| formula | space group | theory | electron mass (in the ab plane) [m_e] | electron mass (along c) [m_e] |
|---|---|---|---|---|
| Pb4GdSb3O13 | R3m | DFT-r2SCAN | 0.39 | 0.32 |
| tetragonal SrC2 | I4/mmm | DFT-r2SCAN | 0.58 | 0.36 |